one F atom replacing one O atom in a-InGaZnO4 at a reduced density of 5.53 g/cm³, averaged across sites; HSE06 (relaxed in HSE06) (remark: a learned potential made the glass; not checked against measurements; some of the neutral vacancies are shallow in r2SCAN, and may ionise in a larger cell); Fermi level, counted upwards from the conduction band minimum, at which the ion takes two electrons and parts into a neutral O vacancy and a distant ion (charge +1) 0.34 eV
O-site F in amorphous In-Ga mixed oxide ([In]:[Ga] = 3:1), at an O position whose bonds measured 1.84 and 1.88 Å to Ga and 2.18 Å to In before the defect was introduced; HISS (remark: a learned potential made the glass; not checked against measurements; one site in one model); Fermi level, counted upwards from the conduction band minimum, at which the ion takes two electrons and parts into a neutral O vacancy and a distant ion (charge +1) 0.57 eV